Crystal; Symmetry; System; Theory; Remark; Result
stannite copper cobalt tin sulfide; -; Co-site Sb (SbCo), 1 out of 4; WC; doubtful: the moment doesn't fit the electron count, so bands are partly filled on this k-mesh; "net spin magnetic moment per cell 2.737 μB; maximum site-projected spin moment 2.064 μB"
TiO2; Pnma; F substituting for O (3-fold site), 6.25% F; RPBE; doubtful; "net spin magnetic moment per cell 0.143 μB; maximum site-projected spin moment 0.033 μB"
wurtzite gallium phosphide; P63mc; P-site Ge (GeP), 1 out of 18; rSCAN; doubtful; "net spin magnetic moment per cell 0.246 μB; maximum site-projected spin moment 0.021 μB"
Cd2ZnTe3; I-4m2; Zn-site vanadium, 1 out of 5; PBEsol; -; "net spin magnetic moment per cell 2.928 μB; maximum site-projected spin moment 2.442 μB"
ordered Ge2.5Si0.5N4; Pm; neutral Ge monovacancy (VGe) (site 1 of 5), supercell size: 28 atoms; PBEsol; -; "net spin magnetic moment per cell 4 μB; maximum site-projected spin moment 0.635 μB"
Al4Se3S; P3m1; Ge substituting for Al (site 3 of 4), 1 in 16; SCAN; doubtful; "net spin magnetic moment per cell 0.111 μB; maximum site-projected spin moment 0.005 μB"
titanium trichloride; -; Ti-site Sn (SnTi) in a sheet, 12.5% Sn doping; RPBE; -; "net spin magnetic moment per cell 6 μB; maximum site-projected spin moment 0.753 μB"
ordered Hf0.5Ti0.5GeTe4; Cm; neutral Ge monovacancy (VGe) (next to 3 Te and 1 Ti), supercell size: 36 atoms; rVV10; doubtful; "net spin magnetic moment per cell 0.218 μB; maximum site-projected spin moment 0.050 μB"
ordered Cd0.5Zn0.5O; P3m1; Zn-site Cu (CuZn), at a (0001) biaxial strain of -0.75% (ordered structure's axes), site fraction 1/9; PBEsol; -; "net spin magnetic moment per cell 1.074 μB; maximum site-projected spin moment 0.575 μB"
germanium dioxide; C2; Ge-site Sb (SbGe) (site 2 of 3), 1 out of 8; PBE; -; "net spin magnetic moment per cell 1 μB; maximum site-projected spin moment 0.211 μB"
alpha-iron disilicide; -; neutral B interstitial (B_i), supercell size: 24 atoms; PBE; doubtful; net spin magnetic moment per cell 0.865 μB
GaAl5As6; P3m1; neutral Ga monovacancy (VGa), supercell size: 48 atoms; PBEsol; doubtful: the moment doesn't fit the electron count, so bands are partly filled on this k-mesh; "net spin magnetic moment per cell 0.778 μB; maximum site-projected spin moment 0.177 μB"
B2PN; P-4m2; N-site O (ON), 1 out of 8; mBJ; doubtful; "net spin magnetic moment per cell 0.258 μB; maximum site-projected spin moment 0.035 μB"
ordered Si0.5Ge0.5; P1; Si-site Mn (MnSi) (site 5 of 5), 1 out of 15; PBEsol; -; "net spin magnetic moment per cell 3 μB; maximum site-projected spin moment 3.017 μB"
boron nitride; P-6m2; N-site O (ON) (site 1 of 2), 1 out of 18; rev-vdW-DF2; doubtful: the moment doesn't fit the electron count, so bands are partly filled on this k-mesh; "net spin magnetic moment per cell 0.869 μB; maximum site-projected spin moment 0.068 μB"
nevskite (bismuth monoselenide); P-3m1; Bi-site Pb (PbBi) (site 2 of 3), 1 out of 18; LDA; doubtful; "net spin magnetic moment per cell 0.001 μB; maximum site-projected spin moment 0.000 μB"
NiFeSb; R3m; Ni-site Au (AuNi), 1 out of 8; PBEsol; doubtful; "net spin magnetic moment per cell 0.088 μB; maximum site-projected spin moment 2.967 μB"
ordered In0.5Ga0.5As0.5Sb0.5; R3m; neutral Sb monovacancy (VSb), supercell size: 28 atoms; B3LYP; doubtful; net spin magnetic moment per cell 1 μB
HfZrTi2O8; Imm2; Ta substituting for Ti (site 1 of 2), 1 in 6; PBE; -; "net spin magnetic moment per cell 0.999 μB; maximum site-projected spin moment 0.230 μB"
ordered ZnSn0.5Ge0.5O3; R3; Ge-site Al (AlGe), 1 out of 4; PBEsol; doubtful; "net spin magnetic moment per cell 0.364 μB; maximum site-projected spin moment 0.022 μB"
CaMg4O5; R-3m; O-site P (PO) (site 2 of 3), 6.67% P doping; LAK; -; "net spin magnetic moment per cell 1 μB; maximum site-projected spin moment 0.330 μB"
SnSi4C5; R3m; Ga substituting for Si (site 2 of 4), 1 in 12; PBE0; doubtful; "net spin magnetic moment per cell 0.107 μB; maximum site-projected spin moment 0.010 μB"
AlGa2P2As; Imm2; O substituting for P (next to 2 Al and 2 Ga), 1 in 10; PBE; doubtful: the moment doesn't fit the electron count, so bands are partly filled on this k-mesh; "net spin magnetic moment per cell 0.704 μB; maximum site-projected spin moment 0.044 μB"
Li2CoCl4; Cmmm; Co-site Fe (FeCo), 1 out of 4; r2SCAN; -; "net spin magnetic moment per cell 13 μB; maximum site-projected spin moment 3.687 μB"
tantalum pentoxide; Cmmm; neutral O monovacancy (VO) (site 1 of 3), supercell size: 28 atoms; PBE; doubtful: the moment doesn't fit the electron count, so bands are partly filled on this k-mesh; "net spin magnetic moment per cell 1.191 μB; maximum site-projected spin moment 0.265 μB"
Ga5AlP3As3; P1; neutral Al-on-P antisite defect (AlP) (site 3 of 3), supercell size: 36 atoms; r²SCAN+rVV10; doubtful: the moment doesn't fit the electron count, so bands are partly filled on this k-mesh; "net spin magnetic moment per cell 0.561 μB; maximum site-projected spin moment 0.067 μB"
potassium molybdate; P-1; K-site Sr (SrK) (site 2 of 2), 1 out of 8; r²SCAN+rVV10; -; "net spin magnetic moment per cell 1 μB; maximum site-projected spin moment 0.624 μB"
KSrCO3F; P-6m2; O-site P (PO), 1 out of 18; PBEsol; -; "net spin magnetic moment per cell 1 μB; maximum site-projected spin moment 0.170 μB"
ordered In0.5Al1.5O3; R3; In-site Sn (SnIn), 1 out of 4; LDA; doubtful: the moment doesn't fit the electron count, so bands are partly filled on this k-mesh; "net spin magnetic moment per cell 0.500 μB; maximum site-projected spin moment 0.162 μB"
AgGaTe2; I-42d; Ti substituting for Ga, 1 in 8; r2SCAN; -; "net spin magnetic moment per cell 0.999 μB; maximum site-projected spin moment 0.889 μB"
alpha-cadmium indium selenide; -; neutral Cd monovacancy (VCd), supercell size: 28 atoms; PBE; -; "net spin magnetic moment per cell 2 μB; maximum site-projected spin moment 0.207 μB"
ordered In0.5Al0.5N; I-42d; neutral N monovacancy (VN), supercell size: 32 atoms; PBE; doubtful; "net spin magnetic moment per cell 0.087 μB; maximum site-projected spin moment 0.010 μB"